{"compound": "ZrTiB", "space_group": "Cm", "method": "SevenNet-l3i5 (machine-learned potential)", "bulk modulus B_0 [GPa]": 133}
{"compound": "monoclinic BiGePd", "space_group": "C2/m, no. 12", "system": "(100) surface plane, 8.8 Å thick layer", "method": "MACE-MPA-0 (machine-learned potential)", "surface energy per unit area [J/m²]": 0.4}
{"compound": "rhombohedral Fe4Mn", "space_group": "R-3m, no. 166", "system": "(0001) surface plane, 8.0 Å thick layer", "method": "GGA-PBEsol", "magnetic moment [μB per atom]": 2.0}
{"compound": "V8Ir", "space_group": "I4/mmm", "system": "(100) surface, 13.3 Å film", "method": "HSE", "remark": "doubtful: it includes the strain energy of another functional's geometry", "surface energy per unit area [J/m²]": 3.2}
{"compound": "orthorhombic As2Fe2NbZr", "space_group": "Pmn21, no. 31", "method": "GGA-PBEsol", "formation enthalpy [eV atom⁻¹]": -0.7}
{"compound": "triclinic In2MoO8W", "space_group": "P-1, no. 2", "method": "r²SCAN", "magnetic moment [μB per atom]": 0.2}
{"compound": "rhombohedral Ca3MgO8", "space_group": "R-3, no. 148", "method": "HSE", "formation enthalpy [eV atom⁻¹]": -1.9}
{"compound": "tetragonal BaBiSbZn", "space_group": "I4/mmm, no. 139", "system": "(100) surface plane, 4.5 Å thick layer", "method": "HSE", "theoretical direct band gap [eV]": 0.773}